| Crystal | Space group | Method | Enthalpy of mixing ΔH_mix from the C2/m end members Ba3Zn2Sb4 and Ba3Cd2Sb4 [meV per atom] |
|---|---|---|---|
| Ba3ZnCdSb4 | Cm | AM05 | 5.250 |